## MnIrCoPb (space group No. 216)
HSE12s results
stiffness matrix element C44: 73.91 GPa
maximum atom-resolved spin moment: 4.403 Bohr magnetons
Poisson's ratio (Voigt–Reuss–Hill average): 0.336
polycrystalline longitudinal sound velocity: 3.840 km s⁻¹
v_t (polycrystal): 1.909 km s⁻¹
elastic Debye temperature θ_D: 251.3 K